Computed values

[transition-state theory on r2SCAN+rVV10 (no better than guessing on published processes)] bare Ru(0001) surface versus a methylated amorphous SiO2 surface used to model SiOCH, with 2.8 Si-CH3 and 1.4 OH per nm², initial uptake of (2,4-dimethylpentadienyl)(ethylcyclopentadienyl)ruthenium after the inhibitor aniline (100 Pa; a full layer wherever it stays), precursor gas at 10 Pa (remark: this method missed its lab check on sticking probabilities; first steps on ideal surfaces, not a film's selectivity; one patch of a glass that a learned potential made; the limits are for a further step that takes 1 s or no time; the slab may have a lower form; this approach missed its lab check on selectivity; uptake on Ru(0001) may be too high; uptake on SiOCH is rough): minimum log10 ratio of the uptake rate on Ru(0001) to that on SiOCH at 150 °C = 11.2, upper limit of log10(R_Ru(0001)/R_SiOCH) for uptake at 150 °C = 12.7